DFT results

DMA on the clean NiO(100) surface, adsorbed without dissociation, 0.73/nm² | r2SCAN+rVV10 (remark: not checked against measurements; no Hubbard U) | adsorption energy (negative if bound) -1.32 eV
EtSH adsorbed on α-cristobalite SiO2(101) with 4.9 OCH3 per nm², adsorbed without dissociation, 0.61/nm² | HSE06-D3//r2SCAN+rVV10 (remark: not checked against measurements; distant slab atoms move, so it may depend on the cell's size; at best metastable, as a reacted form is lower in r2SCAN+rVV10) | adsorption energy (negative if bound) -0.44 eV
RuCp2 adsorbed on bare β-Si3N4(0001), adsorbed without dissociation, 0.67/nm² | HSE06-D3//r2SCAN+rVV10 (remark: not checked against measurements; partly dissociated, with a bond stretched by over 18%; the surface is metastable, as it has a lower form) | adsorption energy (negative if bound) -3.47 eV
CH3CH(CH3)OH on the Ru(0001) surface at a 2,4-dimethylpentadienyl precoverage of 1.3 nm⁻², 1.59 nm² cell, dmpd: 2,4-dimethylpentadienyl | r2SCAN+rVV10//rev-vdW-DF2 (remark: the same calculation in rev-vdW-DF2 missed its lab check on clean surfaces) | adsorption energy (negative if bound) -0.93 eV
Cu(dmap)2 adsorbed on Al/Cu-terminated η2-CuAl(001) (axes b < c < a), dmap: 1-dimethylamino-2-propoxide | rev-vdW-DF2 (remark: this method missed its lab check) | adsorption energy (negative if bound) -5.00 eV | formation energy (against Cu(s), CH4(g), H2O(g), NH3(g) and H2(g)) 5.53 eV
SiCl3I adsorbed on the Si-terminated Mo5Si3(110) surface | RPBE//rev-vdW-DF2 (remark: the same calculation in rev-vdW-DF2 missed its lab check) | adsorption energy (negative if bound) 0.41 eV | formation energy (against HCl(g), SiH4(g), HI(g) and H2(g)) -2.20 eV
SiHCl3 on the Si-precovered (14.5 atoms nm⁻²), Si-terminated tetragonal WSi2(112) surface, surface cell area 1.24 nm² | RPBE//rev-vdW-DF2 (remark: the same calculation in rev-vdW-DF2 missed its lab check on clean surfaces; an adsorbed state may be short-lived; the search may have missed a lower arrangement of the layer) | adsorption energy (negative if bound) 0.22 eV | change in adsorption energy from the clean surface (positive if weaker) 0.00 eV
PH3 on fluorinated h-La2O3(0001) (15.0 F/nm²), adsorbed without dissociation, 0.83/nm² | ωB97M-V//r2SCAN+rVV10 (remark: not checked against measurements; one of several forms of this termination; the surface is metastable, as it has a lower form) | adsorption energy (negative if bound) -0.46 eV
SiMe3(NMe2) adsorbed on bare amorphous Al2O3, adsorbed without dissociation, 0.90/nm² | ωB97M-V//r2SCAN+rVV10 (remark: not checked against measurements; one small patch, and a learned potential made the glass; at best metastable, as a reacted form is lower in r2SCAN+rVV10) | adsorption energy (negative if bound) -1.99 eV
AlH3(N(CH3)3) adsorbed on Rh(111) precovered with 11.9 Al per nm², 1.01 nm² cell | rev-vdW-DF2 (remark: this method missed its lab check on clean surfaces; the search may have missed a lower arrangement of the layer) | adsorption energy (negative if bound) -1.72 eV
C2H4 adsorbed on the clean MgO(100) surface, adsorbed without dissociation, 0.71/nm² | rev-vdW-DF2//r2SCAN+rVV10 | adsorption energy (negative if bound) -0.23 eV
H2 adsorbed on PF3-precovered Mo(110) with 3.6 PF3 per nm², surface cell area 1.12 nm² | rev-vdW-DF2 (remark: this method missed its lab check on clean surfaces; it may split as it lands) | adsorption energy (negative if bound) -0.48 eV